formula; symmetry; case; method; remark; result
LaMnPb; P4/nmm, #129; -; TM; not the ground state; theoretical energy gap 0.00 eV
ordered Hf₀.₅Ti₁.₅Zn; P4mm, #99; -; HSE06 hybrid DFT; -; DOS near E_F (about ±0.2 eV) 0.611 states/eV per atom
YLiAu₄; R3m, #160; -; r2SCAN meta-GGA; -; "density 13.40 g/cm3; average nearest-neighbor distance ⟨d_NN⟩ 2.734 Å; a-axis lattice constant 5.533 Å; unit-cell parameter c 12.39 Å; average nearest-neighbor distance at the 6-coordinate Li site 2.611 Å"
YScC; P2/m; +0.8% uniaxial strain along [010]; r2SCAN meta-GGA; -; softest optical mode frequency at q = 0 (negative if unstable) 122.6 cm-1
PbLaLiSeTe2; Cmcm; -; MACE-MPA-0 (machine-learned potential); -; ΔH_f -1.10 eV per atom
Na₂CdSiSe₄; I-4, #82; -; PBEsol+D3(BJ); doubtful: it includes the strain energy of another functional's geometry; ΔH_f -0.70 eV per atom
Y₃AsTe₂; P-3m1, #164; biaxially strained by +1.5% in the (0001) plane, cell otherwise fixed; DFT (PBEsol); -; "DOS near E_F (about ±0.2 eV) 0.465 states/eV per atom; total energy per atom referenced to zero strain 5.818 meV/atom; average in-plane stress (tensile positive) 2.225 GPa"
KLaSn2O6; Imm2; on the lattice of KLaTi2O6; GW (G₀W₀@PBEsol); -; theoretical energy gap 4.92 eV